First-principles data

Q: What does vdW-DF3-opt2 give for the point defect Pb_Si in stannite Cu₂ZnSiTe₄ (on 1 of 5 sublattice sites) (remark: doubtful: it includes the strain energy of another functional's geometry)?
A: The substitution energy is 0.17 eV.

Task: estimate the mBEEF result for the point defect As_S (site 1 of 6) in trigonal NbWMoS₆ in P3m1, No. 156 (on 1 of 24 sublattice sites) (remark: doubtful: it includes the strain energy of another functional's geometry).
Answer: substitution energy 2.16 eV

Q: What does PET-OMAD-S (machine-learned potential) give for Pb substituting for In in Sc4InSe6 in P21/m (1 in 4)?
A: The substitution energy is -0.06 eV.

Q: What does MACE-MPA-0 (machine-learned potential) give for the point defect Te_P in tetragonal Y₂Rh₅P₂ in P4/mmm, No. 123 (on 1 of 8 sublattice sites)?
A: The substitution energy is 2.00 eV.

Task: estimate the HSE06 hybrid DFT result for the point defect Mg_Si in fluorite-type cobalt disilicide (on 1 of 16 sublattice sites).
Answer: substitution energy 1.64 eV

Q: What does MS-B86bl give for the point defect Pt_W in hexagonal tungsten disilicide in P6₂22, No. 180 (on 1 of 9 sublattice sites) (remark: doubtful: it includes the strain energy of another functional's geometry)?
A: The substitution energy is 1.85 eV.

Task: estimate the PET-OMat-S (machine-learned potential) result for the point defect Pd_Ag (next to 4 Ag, 5 Co and 3 Cu) in monoclinic Co₂Ag₂Cu₃ in Cm, No. 8 (on 1 of 10 sublattice sites).
Answer: substitution energy -0.70 eV

Q: What does HSE06 hybrid DFT give for the point defect Sr_Cs in orthorhombic CsRbAs₃ in Fmmm, No. 69 (on 1 of 6 sublattice sites) (remark: doubtful: it includes the strain energy of another functional's geometry)?
A: The substitution energy is 0.56 eV.

Task: estimate the r2SCAN meta-GGA result for the point defect Cd_Na (site 1 of 2) in weberite-type Na₂NiGaF₇ (on 1 of 8 sublattice sites) (remark: not the ground state).
Answer: substitution energy 4.00 eV

Q: What does HSE06 hybrid DFT give for the point defect Ge_In in orthorhombic Ba₅Pt₂In in Fmmm, No. 69 (on 1 of 4 sublattice sites)?
A: The substitution energy is -0.20 eV.

Q: What does DFT (PBEsol) give for the point defect Bi_Te (site 2 of 3) in trigonal Cd₂Zn₂SeTe₃ in P3m1, No. 156 (on 1 of 12 sublattice sites)?
A: The substitution energy is 1.64 eV.

Q: What does MS1 give for the point defect La_Ba in double perovskite Ba₂NiOsO₆ (on 1 of 8 sublattice sites) (remark: doubtful: it includes the strain energy of another functional's geometry)?
A: The substitution energy is -2.00 eV.

Q: What does r2SCAN meta-GGA give for the point defect Ti_Sc (site 1 of 3) in rhombohedral Sc₃MnS₆ in R3, No. 146 (on 1 of 9 sublattice sites)?
A: The substitution energy is 0.88 eV.

Task: estimate the r2SCAN meta-GGA result for the point defect Co_Cr in tetragonal CrPt₅P in P4/mmm, No. 123 (on 1 of 4 sublattice sites).
Answer: substitution energy 0.80 eV

Task: estimate the DFT (PBEsol) result for La substituting for Hf (15-fold site) in Hf5Si3 in P-31m (1 in 30).
Answer: substitution energy 1.43 eV

Q: What does HSE06 hybrid DFT give for the point defect Br_Te (site 2 of 2) in trigonal Cd₅ZnS₄Te₂ in P3m1, No. 156 (on 1 of 8 sublattice sites) (remark: doubtful: it includes the strain energy of another functional's geometry)?
A: The substitution energy is 0.32 eV.

Task: estimate the vdW-DF3-opt2 result for the point defect Zn_Au in tetragonal V₂MoAu in P4/mmm, No. 123 (on 1 of 8 sublattice sites) (remark: doubtful: it includes the strain energy of another functional's geometry).
Answer: substitution energy 0.06 eV

Task: estimate the SevenNet-l3i5+D3(BJ) (machine-learned potential) result for the point defect S_Se (3-fold site) in trigonal BiSb₅Se₂Te₇ in P3m1, No. 156 (on 1 of 6 sublattice sites).
Answer: substitution energy 0.00 eV

Q: What does DFT (PBEsol) give for the point defect Au_Cd (site 3 of 5) in monoclinic MgCd₅S₄Te₂ in Cm, No. 8 (on 1 of 15 sublattice sites) (remark: doubtful)?
A: The substitution energy is 1.60 eV.

Q: What does r2SCAN meta-GGA give for the point defect Ta_Ti (next to 6 Ge) in hexagonal Ti₃SiGe₂ in P6₃/mmc, No. 194 (on 1 of 18 sublattice sites)?
A: The substitution energy is 0.92 eV.

Task: estimate the DFT (PBEsol) result for Sn substituting for As (4-fold site) in Ba3PAs in Cmmm (1 in 6) (remark: doubtful: it relaxed to a cell whose proportions differ from the given one's by over 8%).
Answer: substitution energy 1.41 eV

Q: What does DFT (PBEsol) give for the point defect Te_I (3-fold site) in monoclinic RbBeI₃ in C2/m, No. 12 (on 1 of 18 sublattice sites)?
A: The substitution energy is 1.90 eV.

Task: estimate the DFT-LDA result for the point defect As_Te (site 3 of 5) in low-temperature triclinic iridium ditelluride (on 1 of 30 sublattice sites) (remark: doubtful: it includes the strain energy of another functional's geometry).
Answer: substitution energy 0.20 eV

Q: What does HSE06 hybrid DFT give for the point defect Sr_Zr in tetragonal Co₂ZrSi₂ in I4/mmm, No. 139 (on 1 of 5 sublattice sites)?
A: The substitution energy is 2.56 eV.